{"formula": "MnO2Zn", "sg": "Pmc2_1, no. 26", "case": "ε_biax = -1% in the (001) plane", "xc": "PBE", "maximum site-projected spin moment [μB]": 4.369, "E_strained − E_unstrained [meV/atom]": 1.292, "avg. in-plane stress (+ = tension) [GPa]": -1.566}